Pb<sub>7</sub>STe<sub>6</sub> [No. 2], Pb-site Al (Al<sub>Pb</sub>) (site 4 of 4), 1 in 14 by rMS-RPBEl (remark: doubtful: it includes the strain energy of another functional's geometry) => substitution energy 0.25 eV
Mg<sub>4</sub>ZrNb<sub>3</sub>N<sub>8</sub> (magnesium zirconium niobium nitride) [No. 166], Nb-site W (W<sub>Nb</sub>), 1 in 6 by r²SCAN+SOC (remark: doubtful: it includes the strain energy of another functional's geometry) => substitution energy 2.08 eV
Ga<sub>3</sub>Al<sub>4</sub>P<sub>7</sub> (gallium aluminum phosphide) [No. 44], Al-site In (In<sub>Al</sub>) (site 1 of 2), 1 in 8 by r²SCAN+SOC => substitution energy 0.84 eV
CdCr<sub>2</sub>S<sub>4</sub> (cadmium chromium sulfide) [No. 141], Cd-site Al (Al<sub>Cd</sub>), 1 in 4 by PET-OMat-S (machine-learned potential) => substitution energy -0.83 eV